First-principles data

compound; system; theory; remark; maximum Hirshfeld spin population on a single amido ligand; Hirshfeld spin on the dimethylamide ligand
gaseous Zr(NH2)3(NMe2)⁻; doublet, anion of: triamido(dimethylamido)zirconium; ωB97X-D3(BJ); "more diffuse functions might bind the anion more; the ion is at best metastable"; 0.08; 0.09